First-principles data

HSE06+D3(BJ)//r2SCAN+rVV10 gives Pd_2 cluster supported on a MoS2 monolayer (lowest-energy geometry found, no chemical reaction with the support) (remark: the same calculation in r2SCAN+rVV10 missed its lab check) a binding energy per atom relative to isolated adatoms (positive = bound) of 0.05 eV, a ΔE for detaching one adatom to infinite separation on the surface of 0.10 eV and a mean adsorption energy per atom relative to free atoms (positive = exothermic) of 2.33 eV.
transition-state theory on HSE06-D3(BJ)//r2SCAN+rVV10 predicts that the reaction N-H* + ZnEt2 → N-ZnEt* + C2H6 (first ligand exchange) on AlN(10-10) passivated with NH2 on Al and H on N, one on each top-layer atom (0.93 nm² surface cell) (remark: r2SCAN+rVV10 missed its lab check on barriers) has a lg(k/s⁻¹), adsorbed state → TS, at 100 °C of 5.1, a lg(k/s⁻¹), adsorbed state → TS, at 200 °C of 6.6, a lg(k/s⁻¹), adsorbed state → TS, at 300 °C of 7.6 and a lg(k/s⁻¹), adsorbed state → TS, at 400 °C of 8.3.
r2SCAN with half a core hole predicts that an O atom (neighbours Ga at 1.88 Å (which has 4 O), Zn at 1.90 Å (4 O), Zn at 1.95 Å (4 O), Zn at 2.10 Å (4 O)) in amorphous oxide with a metal composition of In:Ga:Zn = 3:1:2 (quenched, defect-free, sample ID 4, 1 eV broadening applied, energy calibrant: measured ZnO peak) (remark: such values missed their lab check; a learned potential made the glass) has an E_onset (O K-edge, σ = 0.25 Mb) of 532.76 eV, a centroid energy of the O K-edge absorption spectrum between 528 and 548 eV of 539.10 eV, an energy of the 1st of 2 peaks in the oxygen K-edge X-ray absorption spectrum of 537.6 eV and an O K-edge XAS peak position (peak 2 of 2) of 542.5 eV.
PBEsol ΔSCF on r2SCAN+rVV10 geometries gives a Cl atom (bonded to Ta; Cl-Ta 2.35 Å) of intact adsorbed TaCl5 on OH-terminated amorphous InGaZnO4 (6.9 OH nm⁻²) (adsorbed at a surface density of 0.86 × 10¹⁴ per cm²) (remark: not checked against measurements; one small patch, and a learned potential made the glass; the surface is metastable, as it has a lower form; at best metastable, as a reacted form is lower; a bond of the surface opens) a Cl 2p3/2 XPS chemical shift with respect to the Cl atom of gas-phase TaCl5 that is bound to Ta and lies 2.27 Å from its non-hydrogen neighbour of -3.23 eV.
r2SCAN+rVV10 with HSE06 band edges predicts that interstitial Al in As2Se3 (C2/m) (with the pure elements as reservoirs) (remark: a lower state may be missing; not checked against measurements) has an E_form (E_F at midgap) of -0.97 eV and a thermodynamically stable charge state at E_F = E_VBM + E_g/2 of 1 e.
r2SCAN-D4//ωB97X-D3(BJ) predicts that the gas-phase ion-pair formation e⁻ + TiF4(PMe3) → TiF3(PMe3)⁺ + F⁻ + e⁻ (remark: not checked against measurements) has a thermodynamic energy threshold E_thr at 0 K of 8.58 eV.
TASK gives V_O with added Se near the a-SiO2/a-InGaZnO4 interface (model 2) (0.5 Å deep in a-InGaZnO4, measured from interface 1) (remark: one site in one model; the glass itself may hold the carrier; includes a wider rearrangement of the stack; the same calculation in HSE06 missed its lab check) a trap energy E_T − E_V for the +2/0 transition, with respect to the a-InGaZnO4 valence band of 0.58 eV.
r2SCAN (VASP) gives Sb on P's site at the coherent twin boundary on (111) in BP (F-43m) (a rotation twin, charge 0) a Bader charge of Sb at the site nearest the fault plane of 0.5 e, a minimum Sb–B separation for the site nearest the fault plane of 2.168 Å, an off-site shift Δr(Sb) at the site closest to the fault of 0.01 Å, a net atomic charge of Sb from Bader analysis, far from the fault of 0.5 e, a shortest Sb–B bond length far from the fault of 2.165 Å and an off-site shift Δr(Sb) at a site remote from the fault of 0.00 Å.
r2SCAN+rVV10 on rev-vdW-DF2 geometries gives an ordered monolayer of C6H6O (R-OH → RO* + ½ H2, R = phenyl) on bare Cu(111) (4.55 molecules per nm², 2 per cell) (remark: this kind of calculation missed its lab check; such changes were mostly too negative) a Φ_coated − Φ_uncoated of -0.86 eV.
DD-PBE0 on r2SCAN+rVV10 geometries predicts that CaZrO3 perovskite (film orientation (110), biaxial strain -2%, space group Pnma (No. 62)) (remark: not checked against measurements) has a theoretical bandgap of 6.06 eV.
ωB97M-V//ωB97X-D3(BJ) gives gaseous HfMeCl (name: chloro(methyl)hafnium) a 2S+1 (ground state) of 1.
RPBE//rev-vdW-DF2 predicts that the reaction ScI* + H* → Sc* + HI* on Al/Sc-terminated Al3Sc(111) (remark: this method puts whole depositions too far uphill) has a reaction energy E_rxn, non-interacting separate adsorbates of 2.60 eV.
r2SCAN + Landauer transport gives substitutional Mg on Al sites at the θ-CuAl2 (101)[010] symmetric tilt boundary (solute coverage of 1.08 nm⁻²) (remark: this method missed its lab check on pure metals' clean boundaries; a lower structure of the clean boundary exists; may not be converged) a ΔRA relative to the clean boundary of 0.026 fΩ m², a specific resistance of 0.694 fΩ m², a R̄ of 40.4 % and a conductance per area from the Landauer formula of 0.5817 ×10¹⁵ S/m².
r2SCAN + T-matrix and Boltzmann transport gives F(Si) in diamond cubic Si (defect charge +1, F in a relaxed off-site position, scattering by free carriers excluded, 1e20 defects per cm³) (remark: this method missed its lab check on dopants that give free carriers; rough, as an atom is too loosely held to be harmonic) a lattice thermal conductivity reduction at 300 K of 73 % and an additional thermal resistivity at 300 K of 16 m K/kW.
DFT (LDA) gives t-phase Hf0.5Zr0.5O2 (P42/nmc) with 3.12% Ba (cation-site basis) and 1.56% compensating O vacancies (O-site basis) (film constrained in plane to the (111) net of the polar phase, biaxially strained by 0%, own lowest-energy orientation, alloy modeled by one Zr16Hf15BaO63 SQS) (remark: not checked against measurements; the tetragonal cell is distorted, and is tetragonal only on average) a theoretical bandgap (counting any defect levels) of 3.91 eV.
transition-state theory on optB88-vdW//r2SCAN+rVV10 gives the reaction C5H7O2* + H2 → Hacac + H* at a full inhibitor layer of acetylacetone (enol) (bound by Hacac → C5H7O2* + ½ H2; 2.5 per nm²) on pristine Ru(0001) (A = 1.57 nm², P = 10 Pa) (remark: r2SCAN+rVV10 missed its lab check on layers' densities and losses; the adsorbed molecule has a nearly broken bond; with estimated vibrations) a common logarithm of the forward reaction rate coefficient (per second, from the adsorbed state) at 250 °C of 9.4.
rev-vdW-DF2 predicts that an ordered monolayer of the phosphonic acid C4H11O3P (R-PO(OH)2 → RPO3H* + ½ H2, R = butyl) on clean molybdenum (110) surface (surface density 3.58 molecules per nm², 1 in each cell) (remark: not checked against measurements) has a reaction energy per molecule relative to the uncoated surface and gas-phase molecules (negative = favorable) of -2.96 eV, an area-normalized reaction energy with respect to the uncoated substrate and the vapor (negative values favorable) of -10.6 eV/nm² and a φ (uncoated substrate) of 4.86 eV.
DFT (r2SCAN) gives an O atom (bonded to 2 In and 2 Zn; 3.24 Å from the defect) at interstitial H (charge -1; as H on metal; nearest metals Ga at 1.8 Å, In at 2.0 Å, Zn at 2.5 Å, In at 3.1 Å and Ga at 3.2 Å) in amorphous In-Ga-Zn oxide (In:Ga:Zn = 2:1:1) (remark: not checked against measurements; a learned potential made the glass; usually not the lowest form at this charge; without the cell's charged background, about 0.2 eV higher per unit of positive charge; with the core hole its sign may differ) an initial-state chemical shift of the O 1s binding energy from its mean in the defect-free film of 0.41 eV and a ΔE_B(O 1s, initial state) with respect to the same site in the defect-free cell of 0.30 eV.
optB88-vdW//r2SCAN+rVV10 predicts that the reaction Zr(NMe2)4 → Zr(NMe2)3* + NMe2* (Zr(NMe2)4 = tetrakis(dimethylamido)zirconium) on amorphous Al2O3 surface with an OH density of 7.2 nm⁻² (1.11 nm² supercell) (remark: not checked against measurements; one patch of a glass that a learned potential made; other bonds change too; the slab has a lower form) has a ΔE, separated reactants → adsorbed products, annealed surface of -1.57 eV.
ωB97M-V//PBE0-D3(BJ) gives the gas-phase reaction Co(EtCp)2 + NH3 → Co(EtCp)(NH2) + EtCpH (remark: not checked against measurements; a ground state's spin is unsure; the products need a change of spin; the barrier from the reactants' complex may be much higher) an apparent enthalpy barrier of the single step at 298 K, relative to infinitely separated reactants of 138.7 kJ/mol, a Gibbs free energy of activation at 298 K and 1 bar (one step, relative to separated reactants) of 183 kJ/mol, a Gibbs free energy of activation at 500 K and 1 bar (one step, relative to separated reactants) of 215 kJ/mol and a Gibbs free energy of activation at 700 K and 1 bar (one step, relative to separated reactants) of 247 kJ/mol.
r2SCAN with semicore states predicts that an O atom (bonded to 3 In and 1 Zn at 1.99 to 2.28 Å) in amorphous In-Ga-Zn oxide (In:Ga:Zn = 4:2:3) (defect-free, quenched sample 4) (remark: such values missed their lab check; a learned potential made the glass) has a C_Q(¹⁷O) of 2.11 MHz.
ωB97M(2)//PBE0-D3(BJ) predicts that the gas-phase reaction [In(NEtMe)]2 → 2 In(NEtMe) (remark: not checked against measurements) has a dissociation enthalpy at 298 K of 118.3 kJ/mol.
harmonic transition-state theory on optB88-vdW//rev-vdW-DF2 gives the surface reaction CHNH2_ads → NH2_ads + CH_ads on Ir(111) with a F precoverage of 9.7 × 10¹⁴ atoms/cm² (surface cell area 1.03 nm²) (remark: the same calculation in rev-vdW-DF2 missed its lab check on clean surfaces' barriers) a log10 of the forward rate coefficient in s⁻¹ at 200 °C of -0.4, a log10 of the forward rate coefficient in s⁻¹ at 300 °C of 2.1, a log10 of the forward rate coefficient in s⁻¹ at 400 °C of 3.8 and a log10 of the site-normalized backward rate constant in s⁻¹ at unit coverages, 300 °C of 4.8.
DFT (r2SCAN) predicts that an In atom (bonded to 6 O; to 5 O without the defect; 2.49 Å from the defect) at interstitial H (charge +1; as a hydroxyl; nearest metals In at 2.5 Å, In at 2.7 Å, In at 2.7 Å, In at 2.9 Å and In at 3.0 Å) in a-InGaO (In:Ga = 3:1) (remark: such values missed their lab check, which had only other elements; a learned potential made the glass; includes a lasting rearrangement of the glass) has an indium-115 quadrupolar coupling C_Q of 178 MHz and an asymmetry parameter of the nuclear quadrupole interaction of 0.06.
DFT-PBEsol predicts that interstitial N in HfSi2 (Cmcm) (remark: not checked against measurements) has a relative formation energy of N (most stable site = 0) under extreme Hf-rich conditions, at which a native defect forms at no energy cost of 0.45 eV, a relative formation energy of N (most stable site = 0) under extreme Si-rich conditions, at which a native defect forms at no energy cost of 0.72 eV and a formation energy above that of the most favorable N site, for chemical potentials at the middle of their allowed range of 0.00 eV.
DFT-PBEsol gives Cr3Si-type Mo3Os (relaxed using the r2SCAN functional) a specific Sharvin conductance, (001) plane of 0.923 ×10¹⁵ S/m², a specific Sharvin conductance, (110) plane of 0.973 ×10¹⁵ S/m² and a specific Sharvin conductance, (111) plane of 0.995 ×10¹⁵ S/m².
r2SCAN with semicore states gives a Zn atom (bonded to 4 O at 1.96 to 2.06 Å) in a-InZnO (In:Zn = 1:1) (sample 3, generated by quenching, no defect introduced) (remark: such values missed their lab check; a learned potential made the glass) a ⁶⁷Zn NQCC (C_Q) of 18.6 MHz.
ωB97X-D3(BJ) predicts that gaseous CuF(dmap)⁺ (triplet, cation of: (1-dimethylamino-2-propoxo)fluorocopper) (remark: a ground state's spin is unsure; the ion is at best metastable) has a Hirshfeld partial charge on copper of 0.72 e, a Hirshfeld partial charge on fluorine of -0.38 e, a Hirshfeld charge on the 1-dimethylamino-2-propoxo ligand of 0.65 e, a Cu Hirshfeld spin population of 0.70, a F Hirshfeld spin population of 0.13 and a Hirshfeld spin population on the 1-dimethylamino-2-propoxo ligand of 1.17.
r2SCAN-D4//ωB97X-D3(BJ) gives the gas-phase dissociative electron attachment e⁻ + EtCHO → CH3CHCHO⁻ + H (parent molecule: propanal) (remark: not checked against measurements) a thermodynamic energy threshold E_thr at 0 K of 2.10 eV.
r2SCAN + T-matrix and Boltzmann transport predicts that As(Ga) in wurtzite GaN (#186) (neutral defects, 1 × 10²⁰ cm⁻³, directionally averaged) (remark: this method missed its lab check) has a lattice thermal conductivity reduction at 300 K of 52 % and an additional thermal resistivity at 300 K of 4.5 m K/kW.
hybrid DFT (HSE06) predicts that Cl adsorbed on free-standing single-layer 2H-MoTe2 (remark: such sites, shapes and spins missed their lab check) has a net magnetic moment from spin at q = +1 of 0.0 μB, a nearest-neighbour Cl–Te distance in charge state +1 of 2.37 Å, a h_Cl above the outer atomic plane (q = +1) of 2.01 Å, a Bader charge of Cl for the defect in charge state +1 of -0.47 e, a net magnetic moment from spin at q = 0 of 1 μB and a nearest-neighbour Cl–Te distance in charge state 0 of 2.64 Å.
DFT-PBEsol gives the band of the rock of CH3 bonded to C (mixed with the C-C stretch of CH3 bonded to C; rock of CH3 bonded to N; the lower in wavenumber of 2 such; 2 modes per cell) at the reacting site after the step O-H* + O-Hf(NEtMe)3* → (O)2Hf(NEtMe)2* + HNEtMe (earlier: Hf(NEtMe)4 binds at O-H and loses NEtMe as HNEtMe) on a-SiO2 (4.1 OH/nm²) (cell area 1.5 nm²) (remark: such values missed their lab check in r2SCAN+rVV10; one small patch, and a learned potential made the glass; the product may have lower forms) an intensity-weighted harmonic frequency ΣI_iω_i/ΣI_i of 886 cm^-1.